compound; space group; case; functional; result; experimental value
niobium monophosphide; I41md, No. 109; -; DFT-PBEsol; "ρ 6.620 g/cm3; nearest-neighbor distance averaged over all atoms 2.517 Å; a 3.318 Å; c-axis lattice parameter 11.29 Å; ⟨d_NN⟩ (Nb site, 6-fold coordination) 2.521 Å"; density = 6.5 g/cm³ (tetragonal, 298 K), a = 3.34, c = 11.408 Å (β)
rock-salt lithium chloride; Fm-3m, No. 225; under biaxial strain of -2% in the (001) plane; DFT-r2SCAN; ρ 2.195 g/cm3; unstrained LiCl (Fm-3m): density = 2.068 g/cm³ (single crystal, 295 K)